Compound	System	Functional	Remark	Doping energy with monoclinic TaON as Ta reservoir and monoclinic HfO2 as product phase [eV per Ta]
freestanding (001)-oriented monoclinic HfO2 (P21/c) thin film with a thickness of 6 cation layers	2×1 cell, bare, doped with 1 Ta for Hf and 1 N for O per 53 Å² cell, dopants in the middle layers	one-shot HSE06 on r2SCAN+rVV10 orbitals and geometries	not checked against measurements	0.570